Crystal  Symmetry  Case  Theory  Electron work function [eV]
V-Pd-Ni compound VPdNi  Imm2  (110) slab, 10.8 Å thick  GGA-PBE  4.8
W2Co2BP  Pmn21  (010) surface, 5.8 Å film  PW91  5.0